First-principles data

formula & theory & most stable charge state for E$_{F}$ at midgap [e] & most positive thermodynamically stable charge [e] & stable charge state, min. [e] \\
\hline
isolated F adatom on a freestanding 2H-phase MoS$_{2}$ monolayer biaxially stretched by 4% & HSE & 1 & 1 & 0.00 \\